Calculated properties

Formula  Symmetry  Theory  Shear modulus of elasticity [GPa]  Modulus of elasticity [GPa]
Sc4 Si1 Te3  P2/c  r2SCAN+rVV10  42  106
Al2 Si2 Sr3  Immm  r2SCAN meta-GGA  34  82
Ge1 Ni1 O3  R3c  r2SCAN+U  116  296
Al6 Cr1  Cmcm  r2SCAN meta-GGA  56  139
Au1 S1 Sb1  Pca21  r2SCAN+D4  15  39
C3 Er2 Mn2  C2/m  r2SCAN meta-GGA  81  205
LaPtBr  P213  r2SCAN meta-GGA  7  19
C3 Ta2 Zr2  C2/m  r2SCAN meta-GGA  150  367